Computed values

PBEsol predicts that RbNa4AuP2 (space group No. 166) has a Debye temperature (elastic) of 196.7 K.
HISS+SOC predicts that BaSrSe2O8 (space group No. 148) has a Debye temperature (elastic) of 272.5 K.
MACE-MPA-0 (machine-learned potential) gives CrMo2Fe6Si3 (space group No. 71) a Debye temperature (elastic) of 457.4 K.
PBEsol gives ordered CaGa1.5Al0.5 (space group No. 8) a Debye temperature (elastic) of 354.9 K.
PBEsol predicts that GaAlIn2SbAs3 (space group No. 25) has a Debye temperature (elastic) of 265.1 K.
PBEsol gives TaNbGe (space group No. 107) a Debye temperature (elastic) of 370.2 K.
HSE06 gives BaPdCuGa (space group No. 160) a Debye temperature (elastic) of 198.8 K.
r2SCAN+rVV10 predicts that CsHSe (space group No. 6) has a Debye temperature (elastic) of 134.7 K.